Calculated properties

Compound	Space group	System	Method	N(E) within ~0.4 eV of EF [states/eV per atom]
Sn2CuNiPd4	Pmmm	Sn_Pd⁰ (site 1 of 3), 32-atom supercell	r²SCAN+SOC	0.469